First-principles data

Cs3RbRhO4 (space group Cm) by HSE06 → calculated electronic band gap 2.43 eV
Cd4HgSeTe4 (space group Cm) by r2SCAN0 → calculated electronic band gap 1.66 eV
Tl2HgBr4 (space group C2/m) by HSEsol → calculated electronic band gap 2.81 eV
AgZnVO4 (space group I-4), (100) slab, 5.1 Å thin film by PBEsol+U → calculated electronic band gap 2.42 eV
NiPt, (001) film, about 8 Å thick, with Ru for the outermost Ni by HSE06 → calculated electronic band gap 0.00 eV
ZrNiGa (space group P-62m) by HSE06 → calculated electronic band gap 0.00 eV
Sn3GeSi2 (space group Cm), (010) slab, 8.5 Å slab, dangling bonds saturated with H by r²SCAN → calculated electronic band gap 1.26 eV
MgHgSe2 (space group Cm), (010) slab, 4.3 Å thin film by r²SCAN → calculated electronic band gap 2.28 eV
FeIr2Pd (space group R3m), (11-20) slab, 6.7 Å thin film by r²SCAN → calculated electronic band gap 0.00 eV
Zr3TiTe8 (space group R-3m), two-dimensional (2D) nanosheet, 3 monolayers by HSE06+D3(BJ) → calculated electronic band gap 0.00 eV
CsAuF6 (space group R-3), (11-20) slab, 11.9 Å thin film by HISS → calculated electronic band gap 5.47 eV
Pb4S3Se (space group Pmmn), (100) slab, 10.5 Å thin film by HSE06 → calculated electronic band gap 0.40 eV
ZrTi3N4 (space group I4/mmm), (100) slab, 8.6 Å thin film by HSE06 → calculated electronic band gap 0.00 eV
La5Ga2 (space group C2/c) by PBEsol → calculated electronic band gap 0.00 eV
CaF2 (space group P42/mnm) by HSE06 → calculated electronic band gap 8.92 eV [lab value: CaF2 (Fm-3m): band gap 12.2 eV]
Mg2Ga (space group R32), (10-10) slab, 7.7 Å thin film by HSE06 → calculated electronic band gap 0.00 eV
MgLi2SiS4 (space group I-42m) by optB88-vdW → calculated electronic band gap 3.22 eV
NbAsO5 (space group P4/n), (100) surface, 16.5 Å film by r2SCAN+D3(BJ)-ATM+SOC → calculated electronic band gap 2.93 eV
LaIrIn2 (space group Cmcm) by LDA → calculated electronic band gap 0.00 eV
CsInBr3 (space group R-3), (10-10) surface, 4.7 Å film by HISS → calculated electronic band gap 2.96 eV
BiSe2 (space group C2/m), two-dimensional (2D) nanosheet, 2 monolayers by LDA → calculated electronic band gap 0.84 eV
NbPdGa (space group I4mm), (110) slab, 10.2 Å thin film by PBEsol → calculated electronic band gap 0.00 eV
HfTiS3Se (space group Pm) by PBEsol → calculated electronic band gap 0.00 eV
CsIBr2 (space group R-3m) by HSE06 → calculated electronic band gap 3.02 eV